Calculated properties

| Crystal | Space group | Case | Method | Remark | Result |
|---|---|---|---|---|---|
| BN | F-43m | Cd substituting for B, 1 in 27 | optPBE-vdW | - | ΔE_sub 12.4 eV |
| InGaSSe | Pmn2_1 | (110) facet, 11.8 Å slab | DFT (PBEsol) | doubtful: the cells may differ in a second way, such as a distortion that only some of them made, so their differences needn't come from the stated change | ionization potential (IP) 5.4 eV |
| Rb2TeO2F4 | C2/m | (110) facet, 20.7 Å slab | HSE06 hybrid DFT | - | ionization potential (IP) 6.9 eV |
| SrPbAl2O6 | Fm-3m | - | r²SCAN-L | - | cell volume per atom 11 Å^3/atom |
| Fe6AlGe | P-6m2 | neutral iron vacancy (VFe) (site 1 of 2), 24-atom simulation cell | r²SCAN+rVV10 | - | electronic density of states near the Fermi level (within about 0.4 eV) 0.600 states/eV per atom; spin polarization near the Fermi level -40.04 %; cell spin magnetic moment 43 Bohr magnetons; largest local spin magnetic moment μ_spin 2.735 Bohr magnetons |
| Zr2TiCo6P6 | Fmmm | - | PBEsol+DMFT | - | maximum long-time d-shell magnetic moment in the paramagnetic phase 0.270 Bohr magnetons; largest instantaneous d-shell moment m_inst 1.645 Bohr magnetons; effective mass enhancement 1.470 |
| Sr2Ag2In | C2/c | - | PET-MAD-S 1.6 (machine-learned potential) | - | isotropic shear modulus μ (Hill approximation) 14.08 GPa; VRH-averaged elastic modulus E 37.35 GPa; Poisson's ratio (Voigt–Reuss–Hill average) 0.326; polycrystalline longitudinal sound velocity 3.042 km s⁻¹; transverse wave speed c_T in a polycrystalline solid 1.545 km s⁻¹; elastic Debye temperature θ_D 168.8 K |
| Au5Cu | Cmmm | (100) surface, 9.8 Å film | SOGGA | doubtful: it includes the strain energy of another functional's geometry | specific surface energy 1.4 J/m^2 |